compound  space group  system  theory  remark  result
Ag3 Ta1 Zn2  No. 123  -  GGA-PBEsol  without LO-TO splitting  highest-frequency Γ mode without LO–TO splitting 184 cm⁻¹
Mg2 Se1 Te1  No. 123  -  GGA-PBEsol  doubtful  orientationally averaged electronic relative permittivity εr,∞ 7.934; directionally averaged long-wavelength refractive index 2.817
Mg2S3O  P21  -  DFT-LDA  doubtful: it includes the strain energy of another functional's geometry  enthalpy of mixing ΔH_mix from the Pa-3 end members MgO2 and MgS2 41.06 meV atom⁻¹
Mo3 Ta2 V1  No. 123  -  r2SCAN meta-GGA  -  cell volume per atom 16 A^3/atom
Cu1 Mg1 Zr4  No. 123  -  r2SCAN meta-GGA  -  phonon contribution to the basal-plane electrical resistivity at 300 K 52.77 uOhm cm; 300 K lattice-scattering resistivity along c 128.6 uOhm cm; electron-phonon interaction constant lambda 0.476; mean free path le of conduction electrons at 300 K 3.846 nm
Al2 As2 In1 P1  No. 119  under 1 GPa  GGA-PBEsol  -  lowest q = 0 optical phonon frequency ν_opt (minus sign if imaginary) 60.71 cm⁻¹; Tr(κL)/3 at 300 K 16.67 W/mK; κL (⊥ c, 300 K) 19.45 W/mK; lattice thermal conductivity (κxx + κyy + κzz)/3 at 300 K with one isotope per element 16.70 W/mK
Fr1 I6 In1 Lu1 Rb1  No. 216  -  r2SCAN meta-GGA  -  heat of formation -1.6 eV/atom
Mg1 N2 Ti3  No. 194  -  PET-MAD-S 1.6 (machine-learned potential)  -  second-order elastic constant C44 67.52 GPa; isotropic Poisson ratio (VRH) 0.252; vL (polycrystal) 7.778 km s⁻¹; transverse elastic wave velocity in the polycrystal 4.479 km s⁻¹; Debye temperature ΘD from the average sound velocity 633.8 K